{"formula": "TiFe6Ga", "sg": "Cmmm", "xc": "r2SCAN", "occupation n_4p per Ga atom": 2.9, "centre of gravity of the occupied Ga 4p states with respect to the Fermi energy [eV]": -3.75}
{"formula": "Mn3FeP6O24", "sg": "No. 146", "xc": "r2SCAN+U", "occupation n_3d per Mn atom": 4.7, "centre of gravity of the occupied Mn 3d states with respect to the Fermi energy [eV]": -4.28, "occupation n_3d per Fe atom": 5.6, "centre of gravity of the occupied Fe 3d states with respect to the Fermi energy [eV]": -5.86, "occupation n_3p per P atom": 1.0, "centre of gravity of the occupied P 3p states with respect to the Fermi energy [eV]": -5.06}
{"formula": "CuPtFe2", "sg": "No. 65", "xc": "r2SCAN", "occupation n_3d per Fe atom": 6.6, "centre of gravity of the occupied Fe 3d states with respect to the Fermi energy [eV]": -3.11, "occupation n_5d per Pt atom": 9.0, "centre of gravity of the occupied Pt 5d states with respect to the Fermi energy [eV]": -4.17, "occupation n_3d per Cu atom": 9.7, "centre of gravity of the occupied Cu 3d states with respect to the Fermi energy [eV]": -3.16}
{"formula": "NdCoGe", "sg": "P4/nmm", "xc": "r2SCAN", "occupation n_5d per Nd atom": 2.3, "centre of gravity of the occupied Nd 5d states with respect to the Fermi energy [eV]": -2.08, "occupation n_3d per Co atom": 7.8, "centre of gravity of the occupied Co 3d states with respect to the Fermi energy [eV]": -2.09, "occupation n_4s per Ge atom": 1.4, "centre of gravity of the occupied Ge 4s states with respect to the Fermi energy [eV]": -8.88}
{"formula": "AgYBaF6", "sg": "No. 163", "xc": "r2SCAN", "occupation n_4d per Ag atom": 10, "barycentre of the filled part of the Ag 4d band referenced to the valence band edge Ev [eV]": -0.61, "occupation n_5p per Ba atom": 5.9, "barycentre of the filled part of the Ba 5p band referenced to the valence band edge Ev [eV]": -10.61, "occupation n_4d per Y atom": 1.0, "barycentre of the filled part of the Y 4d band referenced to the valence band edge Ev [eV]": -4.01}
{"formula": "Fe4LaGe6", "sg": "No. 121", "xc": "r2SCAN", "occupation n_4s per Ge atom": 1.5, "centre of gravity of the occupied Ge 4s states with respect to the Fermi energy [eV]": -8.81, "occupation n_4p per Ge atom": 2.7, "centre of gravity of the occupied Ge 4p states with respect to the Fermi energy [eV]": -3.53}
{"formula": "RhPtSb6", "sg": "C2/m", "xc": "r2SCAN+rVV10", "occupation n_5p per Sb atom": 3.2, "centre of gravity of the occupied Sb 5p states with respect to the Fermi energy [eV]": -3.94}
{"formula": "CdSeO3·H2O", "sg": "Pnma", "xc": "r2SCAN+rVV10", "occupation n_2p per O atom": 5.0, "barycentre of the filled part of the O 2p band referenced to the valence band edge Ev [eV]": -2.82}
{"formula": "Ga3AgFr2F12", "sg": "No. 166", "xc": "r2SCAN", "occupation n_2p per F atom": 5.6, "barycentre of the filled part of the F 2p band referenced to the valence band edge Ev [eV]": -4.13}
{"formula": "Al3MnZr2", "sg": "No. 194", "xc": "r2SCAN", "occupation n_4d per Zr atom": 3.1, "centre of gravity of the occupied Zr 4d states with respect to the Fermi energy [eV]": -1.55, "occupation n_3d per Mn atom": 5.6, "centre of gravity of the occupied Mn 3d states with respect to the Fermi energy [eV]": -2.70, "occupation n_3p per Al atom": 2.4, "centre of gravity of the occupied Al 3p states with respect to the Fermi energy [eV]": -3.10}
{"formula": "Au2La4O9", "sg": "No. 60", "xc": "r2SCAN", "occupation n_2p per O atom": 4.8, "barycentre of the filled part of the O 2p band referenced to the valence band edge Ev [eV]": -1.99}
{"formula": "CuCeNaCl6", "sg": "No. 15", "xc": "r2SCAN+rVV10", "occupation n_5d per Ce atom": 1.7, "occupation n_4f per Ce atom": 1.0, "centre of gravity of the occupied Ce 4f states with respect to the Fermi energy [eV]": -0.91, "occupation n_3d per Cu atom": 9.5, "centre of gravity of the occupied Cu 3d states with respect to the Fermi energy [eV]": -2.22, "occupation n_3p per Cl atom": 5.5}